Simulation summary

| Compound | Symmetry | Case | Theory | Remark | E_f [eV] |
|---|---|---|---|---|---|
| CuInCl4 | I-4, No. 82 | neutral vacancy on the Cu sublattice, supercell size: 30 atoms, reference: pure elements | AM05 | doubtful: it includes the strain energy of another functional's geometry | 0.45 |
| CdZnO2 | P3m1 | neutral Cd vacancy (site 1 of 3), 36-atom cell, from the pure elements | SevenNet-0 (machine-learned potential) | - | 4.15 |
| Pt3Te8 | R-3, No. 148 | neutral interstitial H atom, 33-atom supercell, Te-rich conditions | SevenNet-0 (machine-learned potential) | doubtful: it relaxed to a cell whose proportions differ from the given one's by over 8% | 0.97 |
| Pb7SSe4Te2 | I4mm, No. 107 | neutral vacancy on the Pb sublattice (site 3 of 7), supercell size: 28 atoms, reference: pure elements | AM05 | doubtful: it includes the strain energy of another functional's geometry | 1.45 |
| SrBPO5 | P3121 | neutral He interstitial, 24-atom cell, from the pure elements | HSE06 | - | 0.95 |
| CrIr2Zn | P4/mmm | neutral Cr vacancy, 32-atom cell, from the pure elements | PBEsol | - | 3.20 |
| TiWP2 | P-3m1, No. 164 | neutral Ti on the W site, supercell size: 36 atoms, reference: pure elements | AM05 | doubtful: it includes the strain energy of another functional's geometry | -1.45 |
| CaPdO3 | Cmcm, No. 63 | neutral vacancy on the O sublattice (4-fold site), supercell size: 30 atoms, reference: pure elements | WC | doubtful: it includes the strain energy of another functional's geometry | 2.17 |
| La8As3P3N | R-3m, No. 166 | neutral vacancy on the As sublattice, supercell size: 30 atoms, reference: pure elements | r²SCAN | - | 3.63 |
| TaNbC2 | P-1 | neutral Ta vacancy (site 2 of 2), 32-atom cell, from the pure elements | PET-OMat-S (machine-learned potential) | - | 4.08 |
| Li2InGaTe4 | I-4, No. 82 | neutral Li on the In site, supercell size: 40 atoms, reference: pure elements | SCAN | doubtful: it includes the strain energy of another functional's geometry | 1.41 |
| MgRh2NiN | P4/mmm, No. 123 | neutral vacancy on the Ni sublattice, supercell size: 30 atoms, reference: pure elements | PET-OMat-S (machine-learned potential) | - | 0.55 |
| KFeSSe | P2, No. 3 | neutral vacancy on the Fe sublattice (site 2 of 2), supercell size: 48 atoms, reference: pure elements | SCAN+rVV10 | doubtful: it includes the strain energy of another functional's geometry | 3.08 |
| K3WS4 | I-43m, No. 217 | neutral vacancy on the W sublattice, supercell size: 32 atoms, reference: pure elements | HSE06 | doubtful: it includes the strain energy of another functional's geometry | 4.35 |
| BaSr4Ca4 | I4/mmm | neutral Ba-on-Sr antisite, 27-atom cell, from the pure elements | HSE06 | doubtful: it includes the strain energy of another functional's geometry | 0.06 |
| UPb2TeO8 | P21/c | neutral Pb vacancy, 24-atom cell, from the pure elements | PBEsol | - | 4.92 |
| SrRuFeGe2 | I-4m2, No. 119 | neutral vacancy on the Sr sublattice, supercell size: 25 atoms, reference: pure elements | HSE06 | doubtful: it includes the strain energy of another functional's geometry | 3.16 |
| CaAuAs | P63mc | neutral Ca vacancy, 24-atom cell, from the pure elements | SCAN+rVV10 | doubtful | 3.78 |
| Ba2AgGa4Ge3 | P-4m2, No. 115 | neutral vacancy on the Ba sublattice, supercell size: 30 atoms, reference: pure elements | PBEsol | - | 2.93 |
| PuNTe | P4/nmm, No. 129 | neutral vacancy on the Pu sublattice, supercell size: 24 atoms, reference: pure elements | SevenNet-l3i5 (machine-learned potential) | doubtful: it includes the strain energy of another functional's geometry | 7.84 |
| Ta2TiSi3C6 | P3m1, No. 156 | neutral Si on the Ta site (site 2 of 2), supercell size: 36 atoms, reference: pure elements | r²SCAN+D3(BJ) | - | -0.32 |
| SrMg6Al2 | P4/mmm, No. 123 | neutral interstitial B atom, supercell size: 72 atoms, reference: pure elements | WC | doubtful: it includes the strain energy of another functional's geometry | 1.15 |
| Sc4AuSe3 | P2/c, No. 13 | neutral Se on the Sc site (next to 1 Au and 5 Se), supercell size: 32 atoms, reference: pure elements | HSE06 | doubtful: it includes the strain energy of another functional's geometry | 1.33 |
| PbSnO3 | C2/c, No. 15 | neutral vacancy on the O sublattice (site 2 of 3), supercell size: 40 atoms, reference: pure elements | HSE06 | - | 3.38 |